Zr6C3O2 (10-1) (space group No. 12) / r²SCAN / vacuum work function: 2.9 eV
double perovskite Ba2NiWO6 / HSE / static relative permittivity: 21; vs measured: Ba(Ni0.5W0.5)O3 (alloy, Fm-3m): static permittivity 18.1 (ceramic, at 8.22 GHz)
CaZnO2 (space group No. 26) / HSE / calculated lowest direct bandgap: 3.59 eV / volumetric mass density: 3.95 g/cm3 / decomposition energy ΔEd (compound minus competing phases): 92 meV atom⁻¹
ordered Mg0.25Zn0.75O (010) (space group No. 8) / r²SCAN+rVV10 / γ_surf: 1.4 J m-2
Pb2B2O5 (space group No. 14) / r²SCAN+rVV10 / atomic volume: 14 Å³/atom
eta carbide (Fe2C), (120)-oriented surface / r²SCAN / γ_surf: 2.1 J m-2
Lu2CBi (space group P63/mmc) / r²SCAN / enthalpy of formation: -0.7 eV/atom
Cs3MnF7 (space group No. 127) / HSEsol / calculated lowest direct bandgap: 4.40 eV / volumetric mass density: 4.59 g/cm3 / decomposition energy ΔEd (compound minus competing phases): 2 meV atom⁻¹